a (211)-oriented A15 V3Sb surface was studied in r²SCAN, where its work function equals 4.04 eV.
a (010)-oriented Y2Ir5B4 surface (space group No. 69) was studied in r²SCAN, where its work function equals 3.58 eV.
a (100)-oriented W3Al surface (space group No. 223) was studied in r²SCAN, where its work function equals 4.51 eV.
Within RPBE, a (-211)-oriented Pd13Ge2 surface (space group No. 2) is found to have a work function of 4.77 eV.
Within r²SCAN, a (111)-oriented CuCr2Te4 surface (space group No. 227) is found to have a work function of 4.70 eV.
Within r²SCAN, a (001)-oriented La3Pt4Zn4 surface (space group No. 71) is found to have a work function of 3.52 eV.
Within r²SCAN, a (012)-oriented V2Mo13 surface (space group No. 2) is found to have a work function of 3.79 eV.
The (112) surface of MnCo2Ga4 (space group P4/mmm) was studied in r²SCAN, where its work function equals 4.62 eV.
a (010)-oriented Sc5Sb4Te surface (space group No. 71) was studied in r2SCAN+rVV10, where its work function equals 3.93 eV.
a (31-1)-oriented MgHf3N4 surface (space group No. 12) was studied in r²SCAN, where its work function equals 1.91 eV.
Within r²SCAN, a (100)-oriented Ta3Nb2Ru surface (space group No. 74) is found to have a work function of 4.54 eV.
Within r²SCAN, a (210)-oriented ScPtSi surface (space group No. 62) is found to have a work function of 4.00 eV.
The (112) surface of MnGaGe (space group P4/nmm) was studied in r²SCAN, where its work function equals 4.27 eV.
Within GGA-PBEsol, the (10-10) surface of La2Pd6P3 (space group P-62m) is found to have a work function of 3.35 eV.
The (110) surface of Au (space group Fm-3m) was studied in RPBE, where its work function equals 4.86 eV. When the (110) surface of Au (Fm-3m) is measured, the work function is 5.2 eV (fcc, single crystal, (110) face).
Within r²SCAN, a (130)-oriented LaSc2Se4 surface (space group No. 63) is found to have a work function of 3.08 eV.